Q: What does r2SCAN shifted to the HSE06 gap give for PdSbO₄ (P2/c)?
A: The calculated E_onset − Eg is 0.09 eV, the direct absorption onset at α = 10 μm⁻¹ is 1.55 eV, the α_direct at λ = 589 nm is 29 per μm and the ideal solar cell efficiency η (thickness L = 0.5 μm, direct absorption) is 29.8 %.

Task: estimate the r2SCAN+rVV10 shifted to the HSE06 gap result for ordered Cs₀.₅Rb₀.₅CaP (P4mm).
Answer: calculated E_onset − Eg 0.49 eV, direct absorption onset at α = 10 μm⁻¹ 2.99 eV, α_direct at λ = 589 nm 0.00 per μm and ideal solar cell efficiency η (thickness L = 0.5 μm, direct absorption) 5.8 %